DFT results

We ran r2SCAN meta-GGA on triclinic InAgTe4 (#2) and found that its computed E_g is 0.00 eV.